Calculations on a (110) slab of monoclinic Pb3S2I2 [C2/m] (12.3 Å film) with hybrid DFT (HSE06) yield an ionization potential of 5.88 eV.

Calculations on tetragonal AlTiN2 [I-42d] with DFT (r2SCAN) yield a density of states within about 0.4 eV of the Fermi level of 0.515 states/eV per atom.

Calculations on Ta2NbWC2 [P3m1] with PET-OMat-S (machine-learned potential) yield a lowest optical phonon at the zone centre (negative if imaginary) of 55.67 cm⁻¹.

Calculations on In at the Ge position (In_Ge) (site 2 of 2) in monoclinic SnGe3O8 [C2] (1 in 6) with PBEsol+D3(BJ) (remark: doubtful: it includes the strain energy of another functional's geometry) yield a substitution energy of 3.35 eV.

Calculations on a (110) slab of tetragonal Pb2Lu [I4/mmm] (10.9 Å film) with r2SCAN+SOC yield a work function of 3.90 eV.

Calculations on a neutral W-on-Ti antisite defect (W_Ti) in triclinic Ti2WTa3C6 [P-1] (24-atom cell, from the pure elements) with N12 (remark: doubtful: it includes the strain energy of another functional's geometry) yield a formation energy of 1.86 eV.

With hybrid DFT (HSE06), we obtain for orthorhombic AlAg4Au [Cmmm] a calculated band gap of 0.00 eV.

Calculations on Pt substituting for Fe in YFe2SiP [I4mm] (1 in 10) with DFT (r2SCAN) yield a substitution energy of -1.07 eV.

Calculations on trigonal PtPdGe [P3m1] with SevenNet-l3i5 (machine-learned potential) (remark: doubtful: it relaxed to a cell whose proportions differ from the given one's by over 8%) yield an elastic constant C44 of 24.85 GPa, a Poisson's ratio (Hill average) of 0.423, a longitudinal speed of sound in a polycrystal of 3.214 km/s, a transverse speed of sound in a polycrystal of 1.176 km/s and an elastic Debye temperature of 157.7 K.

Calculations on a neutral Hf vacancy (V_Hf) (6-fold site) in hexagonal Hf4SiN3 [P63/mmc] (48-atom cell) with v2-sregTM (remark: doubtful) yield a density of states within about 0.4 eV of the Fermi level of 0.267 states/eV per atom.

Calculations on the (001) surface of Mg2Si [Pnma] (12.0 Å film) with DFT (PBEsol) yield a calculated band gap of 0.00 eV. In experiments on bulk Mg2Si (cubic, Fm-3m), the band gap is 0.77 eV.

With DFT (PBEsol), we obtain for the (010) surface of Hf3RhCo2 [Cmmm] (13.4 Å film) a surface energy of 1.93 J/m².

Calculations on rock-salt cadmium monoxide with N12 (remark: doubtful: the average over energy may be far from the value at the Fermi level itself, and can even change the other way) yield a density of states within about 0.4 eV of the Fermi level of 0.293 states/eV per atom.

With PET-OMAD-S (machine-learned potential), we obtain for a (11-20) slab of trigonal Zn2BaSb2 [P-3m1] (9.1 Å film) a surface energy of 0.42 J/m².

With r2SCAN+SOC, we obtain for a neutral N interstitial in AgZn5Ga4 [R-3m] (40-atom cell, from the pure elements) (remark: doubtful: it includes the strain energy of another functional's geometry) a formation energy of 0.90 eV.

Calculations on a (010) slab of monoclinic Al3Mn2Si2 [Cm] (6.0 Å film) with DFT (PBEsol) yield a density of states within about 0.2 eV of the Fermi level of 0.425 states/eV per atom, a spin polarisation near the Fermi level of -63.25 % and a largest spin moment on one atom of 2.346 μB.

Calculations on Bi substituting for Si in Zn2SiO4-V [Imma] (1 in 4) with DD-r2SCANH yield a calculated widest gap near the Fermi level of 2.401 eV, a calculated gap between filled and empty levels of 1.954 eV, a net spin moment of the cell of 1 μB and a largest spin moment on one atom of 0.330 μB. Experimentally, undoped Zn2SiO4 (willemite, R-3) has a band gap of 5.4 eV.

Calculations on the (001) surface of AgBS2 [C2/c] (9.2 Å film) with BEEF-vdW yield an ionization potential of 6.26 eV.

With r2SCAN50, we obtain for orthorhombic Cd2MgO3 [Cmc21] a calculated widest gap near the Fermi level of 5.341 eV and a calculated gap between filled and empty levels of 5.341 eV.

Calculations on a (11-20) slab of hexagonal magnesium monoxide [P63mc] (8.1 Å film) with DFT (PBEsol) yield a surface energy of 1.42 J/m². In the lab, MgO (Fm-3m) shows a mean surface energy of 1 J/m² (298 K, in vacuum).

With DFT-LDA, we obtain for O at the N position (O_N) (site 2 of 3) in trigonal Al2Ti8C3N3 [P3m1] (16.7% O) a density of states within about 0.4 eV of the Fermi level of 0.417 states/eV per atom.

Calculations on a (10-10) slab of trigonal Mo2VCsO8 [P-3m1] (4.9 Å film) with SevenNet-l3i5 (machine-learned potential) yield a surface energy of 1.08 J/m².

Calculations on Ba substituting for Na in NaLaOsH6 [F-43m] (1 in 8) with hybrid DFT (HSE06) (remark: doubtful: it includes the strain energy of another functional's geometry) yield a substitution energy of 1.24 eV.

Calculations on a (11-20) slab of rhombohedral Al4CdSb4S [R3m] (4.3 Å film) with DFT (r2SCAN) yield a surface energy of 0.49 J/m².

Calculations on La at the Ra position (La_Ra) in monoclinic RaAs3 [C2/m] (1 in 8) with PET-MAD-S 1.6 (machine-learned potential) yield a substitution energy of -0.58 eV.

With hybrid DFT (HSE06), we obtain for a (110) slab of monoclinic AuO [P21/c] (14.0 Å film) (remark: doubtful: it includes the strain energy of another functional's geometry) a surface energy of 1.11 J/m².

With r2SCAN+D3(BJ)-ATM, we obtain for a neutral Hf-on-Sn antisite in a sheet of HfSnPtSe6 (36-atom cell) a calculated widest gap near the Fermi level of 1.196 eV and a calculated gap between filled and empty levels of 1.196 eV.

Calculations on a (11-20) slab of trigonal Al3GaN3As [P3m1] (4.9 Å film) with HSE03+SOC yield a calculated smallest direct gap of 1.682 eV.

With r2SCAN+rVV10, we obtain for a (100) slab of orthorhombic ZnCd4S4Te [Imm2] (8.3 Å film) an ionization potential of 5.35 eV.

With hybrid DFT (HSE06), we obtain for La3Pt2CuIn3 [P-62m] (remark: doubtful: it includes the strain energy of another functional's geometry) a formation energy of -0.94 eV per atom.

Calculations on tetragonal PdMoTiHf [P4mm] with DFT (PBEsol) yield a bulk modulus of 174 GPa.

With DFT-LDA, we obtain for a (11-20) slab of rhombohedral Sn2Ge3SeTe4 [R3m] (8.7 Å film) (remark: doubtful: it includes the strain energy of another functional's geometry) a surface energy of 0.42 J/m².